Crystal; System; Functional; Shortest Ru_ads–Ru_surf distance [angstrom]; Shortest interfacial C–Ru bond, adsorbate C to surface Ru [angstrom]; Shortest interfacial H–Ru bond, adsorbate H to surface Ru [angstrom]; Length of the longest C-C bond within the adsorbed species [angstrom]; Maximum Ru–C bond distance in the adsorbate [angstrom]; Intramolecular C–H bond length of the adsorbed species [angstrom]
Ru(EtCp)(dmpd) adsorbed on Ru(10-15) precovered with 5.9 CO per nm²; 1.69 nm² cell, dmpd: 2,4-dimethylpentadienyl; rev-vdW-DF2; 2.63; 2.13; 1.88; 1.54; 2.41; 1.17